First-principles data

Q: What does PBE give for a silicon-for-phosphorus substitution (Si_P) in luzonite-type InGa3P4 (Si doping level: 6.25%)?
A: The computed widest gap in the density of states around EF is 0.868 eV and the computed occupied-unoccupied gap is 0.000 eV.

Q: What does r2SCAN give for neutral zinc on the magnesium site (Zn_Mg) in MgAg6Zn (space group P4/mmm) (supercell size: 32 atoms)?
A: The electronic DOS in a window of about ±0.4 eV centered on the Fermi energy is 0.274 states/eV per atom.

Q: What does LDA give for a copper-for-iron substitution (Cu_Fe) in BaFe2Al9 (space group P6/mmm) (Cu doping level: 16.7%) (remark: doubtful)?
A: The electronic DOS in a window of about ±0.4 eV centered on the Fermi energy is 0.379 states/eV per atom.

Q: What does PBEsol give for the (110) surface plane of Fe2Ni (space group I4/mmm) (slab thickness = 8.6 Å)?
A: The surface formation energy is 2.76 J m⁻².

Q: What does BLYP give for the (11-20) surface plane of TaS (space group P-6m2) (slab thickness = 6.5 Å)?
A: The electronic DOS in a window of about ±0.2 eV centered on the Fermi energy is 0.685 states/eV per atom.

Task: estimate the LDA result for Li3PSeS3 (space group Cm).
Answer: Voigt–Reuss–Hill shear modulus 12.21 GPa, Young's modulus (Voigt–Reuss–Hill average) 32.99 GPa, ω_max(Γ) of the simulation cell 533.6 cm-1, ΔE_mix vs. I-42m Li3PS4 and I-42m Li3PSe4 1.873 meV atom⁻¹, νH 0.351 and longitudinal wave velocity of the polycrystalline aggregate 4.635 km/s

Task: estimate the PET-OMAD-S (machine-learned potential) result for the (10-10) surface plane of 2H-SiC (hydrogen-terminated film, 8.0 Å thick).
Answer: γ (relative to bulk and molecular H2) -0.024 J m⁻²

Q: What does HSE06@PBE give for the (100) surface plane of o-HfO2 (space group Pca2_1) (slab thickness = 10.4 Å) (remark: doubtful: a label or description may not fit the structure that was computed)?
A: The ionisation energy is 8.41 eV.

Q: What does PBEsol give for the (110) surface plane of Y2ScInN4 (space group P4mm) (slab thickness = 4.7 Å)?
A: The computed E_gap is 0.87 eV.

Task: estimate the PBEsol result for the (100) surface plane of HgGeSe2 (space group Pmn2_1) (slab thickness = 7.8 Å).
Answer: ionisation energy 5.49 eV

Task: estimate the PBEsol result for zinc-blende CdS (space group F-43m).
Answer: bulk modulus B0 62 GPa
In the lab, CdS (greenockite, P63mc) shows a bulk modulus of 62.7 GPa (single crystal, 298 K, adiabatic).

Task: estimate the PBEsol result for a neutral Si interstitial in alpha-ThSi2-type LaSi2 (space group I41/amd) (30-atom cell, La-rich).
Answer: E_f 4.06 eV

Q: What does PBEsol give for ZrTaNb4N6 (space group Cm)?
A: The computed E_gap is 0.00 eV.

Task: estimate the PBEsol result for the (010) surface plane of ScGe (space group Cmcm) (slab thickness = 10.0 Å).
Answer: surface formation energy 1.15 J m⁻²

Q: What does PBEsol give for the (11-20) surface of InAuCuSb (space group P3m1) (8.6 Å film)?
A: The WF is 4.41 eV.

Q: What does PW91 give for a tantalum-for-molybdenum substitution (Ta_Mo) in MoCr2Si6 (space group C222) (1-in-4 replacement) (remark: doubtful)?
A: The total spin moment ms of the cell is 0.481 μ_B and the largest local magnetic moment (spin contribution) is 0.084 μ_B.

Task: estimate the HSE06@PBE result for a neutral tellurium monovacancy (V_Te) (site 1 of 6) in a sheet of BiSb3Te6 (supercell size: 20 atoms).
Answer: computed widest gap in the density of states around EF 0.674 eV and computed occupied-unoccupied gap 0.674 eV

Task: estimate the PBE result for the (110) surface plane of CsKF2 (space group P4/mmm) (slab thickness = 5.8 Å).
Answer: average distance from each atom to its closest neighbor 2.729 Å, slab thickness between the outermost nuclei 3.298 Å and min. internuclear distance 2.539 Å

Q: What does r2SCAN give for the (001) surface of PdSn4 (space group Ccce) (6.4 Å film)?
A: The WF is 4.23 eV.

Q: What does PBE+D3(BJ) give for a neutral vacancy (V_Te) in Te-I (supercell size: 27 atoms)?
A: The mean outward NN displacement Δr around the defect is -0.210 Å and the greatest distance moved by any host atom is 0.222 Å.

Task: estimate the MACE-MPA-0 (machine-learned potential) result for K4ZnCd3O6 (space group P1).
Answer: transverse sound velocity vt of the polycrystalline aggregate 2.139 km/s and θD from elastic constants 270.4 K

Q: What does LDA give for GaAl4N5 (space group C2/m) (remark: doubtful: it includes the strain energy of another functional's geometry)?
A: The formation energy per atom is -1.32 eV atom⁻¹.

Task: estimate the PBEsol result for a neutral phosphorus monovacancy (V_P) in Al2PAs (space group R3m) (-1% biaxial strain in the (0001) plane (cubic {111}), 28-atom supercell).
Answer: total spin moment ms of the cell 0.997 μ_B and largest local magnetic moment (spin contribution) 0.047 μ_B

Task: estimate the SCAN result for CrGe2SeS2 (space group Immm) (remark: doubtful: it includes the strain energy of another functional's geometry).
Answer: ΔE_mix vs. Immm CrGe2Se3 and Immm CrGe2S3 9.024 meV atom⁻¹

Q: What does LDA give for the (100) surface plane of YScAlN3 (space group C2/m) (slab thickness = 9.6 Å)?
A: The computed Eg^dir is 0.851 eV.

Q: What does PBEsol give for W2MoSi6 (space group C222)?
A: The lattice constant a is 4.579 Å, the length of lattice vector b is 7.939 Å and the c is 6.601 Å.

Q: What does r2SCAN give for Zr4CN3 (space group P2/m)?
A: The lattice constant a is 5.524 Å, the length of lattice vector b is 3.213 Å and the c is 5.556 Å.

Task: estimate the PET-MAD-S 1.6 (machine-learned potential) result for the (100) surface plane of In3GaTe4 (space group I-42m) (slab thickness = 4.1 Å).
Answer: surface formation energy 0.21 J m⁻²

Task: estimate the PBEsol result for a neutral nickel monovacancy (V_Ni) (site 1 of 2) in CoNi3Si8 (space group Cmmm) (supercell size: 24 atoms).
Answer: mean outward NN displacement Δr around the defect -0.069 Å and greatest distance moved by any host atom 0.171 Å

Task: estimate the SCAN result for a neutral Al vacancy (next to 6 Al, 2 Ir, 2 Ni and 4 Ru) in Ru3IrNi2Al6 (space group P4mm) (24-atom cell).
Answer: electronic DOS in a window of about ±0.4 eV centered on the Fermi energy 0.485 states/eV per atom

Q: What does SevenNet-0 (machine-learned potential) give for the (11-20) surface plane of 3R-CaSi2 (space group R-3m) (slab thickness = 7.6 Å)?
A: The surface formation energy is 0.78 J m⁻².

Task: estimate the PET-OMAD-S (machine-learned potential) result for CuGa2SiN4 (space group P-6m2).
Answer: Voigt–Reuss–Hill shear modulus 67.91 GPa, Young's modulus (Voigt–Reuss–Hill average) 183.8 GPa, elastic stiffness constant C11 352.4 GPa, elastic stiffness constant C12 243.4 GPa, elastic stiffness constant C13 111.9 GPa and elastic stiffness constant C33 288.2 GPa